compound	symmetry	theory	remark	result
AgPd$_2$V	No. 123	DFT (PBEsol)	-	elastic constant C13 140.7 GPa; elastic constant C33 244.3 GPa; elastic constant C44 83.52 GPa; Poisson's ratio (Hill average) 0.332; longitudinal speed of sound in a polycrystal 5.039 km/s; transverse speed of sound in a polycrystal 2.529 km/s
WNiTe	No. 156	BEEF-vdW	-	elastic constant C13 60.66 GPa; elastic constant C33 184.2 GPa; elastic constant C44 18.42 GPa; Poisson's ratio (Hill average) 0.334; longitudinal speed of sound in a polycrystal 3.490 km/s; transverse speed of sound in a polycrystal 1.742 km/s
YLiTe$_2$	No. 156	DFT (PBEsol)	-	elastic constant C13 17.63 GPa; elastic constant C33 47.63 GPa; elastic constant C44 1.07 GPa; Poisson's ratio (Hill average) 0.390
Li2HfI6	R-3	rVV10	-	elastic constant C13 7.87 GPa; elastic constant C33 28.56 GPa; elastic constant C44 7.05 GPa; Poisson's ratio (Hill average) 0.262
Al$_3$Ir$_2$Mn	No. 123	hybrid DFT (HSE06)	doubtful: it relaxed to a cell whose proportions differ from the given one's by over 8%	elastic constant C13 108.7 GPa; elastic constant C33 136.1 GPa; elastic constant C44 119.3 GPa; largest spin moment on one atom 3.688 μB; Poisson's ratio (Hill average) 0.228; longitudinal speed of sound in a polycrystal 5.143 km/s
WRh2Al	P4/mmm	hybrid DFT (HSE06)	-	elastic constant C13 177.0 GPa; elastic constant C33 429.1 GPa; elastic constant C44 183.8 GPa; Poisson's ratio (Hill average) 0.251; longitudinal speed of sound in a polycrystal 6.243 km/s; transverse speed of sound in a polycrystal 3.602 km/s
Mg$_2$AgBO$_4$	No. 121	DFT (PBEsol)	-	elastic constant C13 121.4 GPa; elastic constant C33 148.8 GPa; elastic constant C44 72.47 GPa; Poisson's ratio (Hill average) 0.333; longitudinal speed of sound in a polycrystal 6.853 km/s; transverse speed of sound in a polycrystal 3.426 km/s
CsGeH3	R3m	DFT (r2SCAN)	-	elastic constant C13 6.36 GPa; elastic constant C33 26.93 GPa; elastic constant C44 3.14 GPa; Poisson's ratio (Hill average) 0.359; longitudinal speed of sound in a polycrystal 2.136 km/s; transverse speed of sound in a polycrystal 1.003 km/s
In2SSe2	I41md	DFT (PBEsol)	-	elastic constant C13 6.73 GPa; elastic constant C33 31.35 GPa; elastic constant C44 10.58 GPa; Poisson's ratio (Hill average) 0.309; longitudinal speed of sound in a polycrystal 2.593 km/s; transverse speed of sound in a polycrystal 1.364 km/s
RhPdZnAl	P4mm	DFT (PBEsol)	-	elastic constant C13 160.2 GPa; elastic constant C33 234.5 GPa; elastic constant C44 101.7 GPa; Poisson's ratio (Hill average) 0.340; longitudinal speed of sound in a polycrystal 5.446 km/s; transverse speed of sound in a polycrystal 2.682 km/s
ZnLuPO	No. 166	DFT (PBEsol)	-	elastic constant C13 61.20 GPa; elastic constant C33 203.8 GPa; elastic constant C44 58.18 GPa; Poisson's ratio (Hill average) 0.269; longitudinal speed of sound in a polycrystal 5.040 km/s; transverse speed of sound in a polycrystal 2.835 km/s
ZnFe$_3$	No. 187	DFT (PBEsol)	-	elastic constant C13 120.3 GPa; elastic constant C33 469.9 GPa; elastic constant C44 113.3 GPa; Poisson's ratio (Hill average) 0.261; longitudinal speed of sound in a polycrystal 6.881 km/s; transverse speed of sound in a polycrystal 3.914 km/s
Ga$_3$VZr$_2$	No. 166	DFT (PBEsol)	-	elastic constant C13 86.25 GPa; elastic constant C33 262.1 GPa; elastic constant C44 91.11 GPa; largest spin moment on one atom 0.307 μB; Poisson's ratio (Hill average) 0.245; longitudinal speed of sound in a polycrystal 5.776 km/s
RhSrBaGe	No. 160	DFT (PBEsol)	-	elastic constant C13 6.02 GPa; elastic constant C33 25.64 GPa; elastic constant C44 2.70 GPa; Drude plasma energy (mean over directions) 3.109 eV; Drude plasma energy (in the basal plane) 3.718 eV; Drude plasma energy (along c) 1.159 eV
AuPd$_2$La	No. 166	DFT (PBEsol)	-	elastic constant C13 49.36 GPa; elastic constant C33 102.5 GPa; elastic constant C44 14.54 GPa; Drude plasma energy (mean over directions) 4.883 eV; Drude plasma energy (in the basal plane) 5.433 eV; Drude plasma energy (along c) 3.537 eV
GaAg$_2$YS$_4$	No. 82	HSE12s	-	elastic constant C13 51.44 GPa; elastic constant C33 74.86 GPa; elastic constant C44 16.44 GPa; Poisson's ratio (Hill average) 0.389; longitudinal speed of sound in a polycrystal 4.147 km/s; transverse speed of sound in a polycrystal 1.765 km/s
Mg$_2$KCsSb$_2$	No. 99	DFT (PBEsol)	-	elastic constant C13 11.71 GPa; elastic constant C33 22.71 GPa; elastic constant C44 7.79 GPa; Poisson's ratio (Hill average) 0.244; longitudinal speed of sound in a polycrystal 3.055 km/s; transverse speed of sound in a polycrystal 1.777 km/s
SnP	I4mm	DFT (r2SCAN)	-	elastic constant C13 24.57 GPa; elastic constant C33 91.48 GPa; elastic constant C44 26.01 GPa; Poisson's ratio (Hill average) 0.239; longitudinal speed of sound in a polycrystal 4.717 km/s; transverse speed of sound in a polycrystal 2.761 km/s
TaRbSe$_2$	No. 187	DFT (PBEsol)	-	elastic constant C13 34.98 GPa; elastic constant C33 122.2 GPa; elastic constant C44 36.46 GPa; Poisson's ratio (Hill average) 0.254; longitudinal speed of sound in a polycrystal 3.902 km/s; transverse speed of sound in a polycrystal 2.241 km/s
Au$_2$RhHf	No. 123	DFT (PBEsol)	-	elastic constant C13 175.8 GPa; elastic constant C33 246.0 GPa; elastic constant C44 78.15 GPa; Poisson's ratio (Hill average) 0.380; longitudinal speed of sound in a polycrystal 3.998 km/s; transverse speed of sound in a polycrystal 1.761 km/s
AlCuMg$_2$Se$_4$	No. 121	DFT (PBEsol)	-	elastic constant C13 49.79 GPa; elastic constant C33 78.07 GPa; elastic constant C44 24.91 GPa; Poisson's ratio (Hill average) 0.348; longitudinal speed of sound in a polycrystal 4.590 km/s; transverse speed of sound in a polycrystal 2.214 km/s
GaZn$_2$Nb	No. 123	BEEF-vdW	-	elastic constant C13 72.56 GPa; elastic constant C33 206.6 GPa; elastic constant C44 85.43 GPa; Poisson's ratio (Hill average) 0.235; longitudinal speed of sound in a polycrystal 5.349 km/s; transverse speed of sound in a polycrystal 3.146 km/s
AlLi$_2$BSe$_4$	No. 82	DFT (PBEsol)	-	elastic constant C13 41.67 GPa; elastic constant C33 56.83 GPa; elastic constant C44 33.36 GPa; Poisson's ratio (Hill average) 0.307; longitudinal speed of sound in a polycrystal 4.449 km/s; transverse speed of sound in a polycrystal 2.346 km/s
MgCaAsH	No. 129	LDA+SOC	-	elastic constant C13 33.66 GPa; elastic constant C33 60.13 GPa; elastic constant C44 35.59 GPa; Poisson's ratio (Hill average) 0.227; longitudinal speed of sound in a polycrystal 5.273 km/s; transverse speed of sound in a polycrystal 3.134 km/s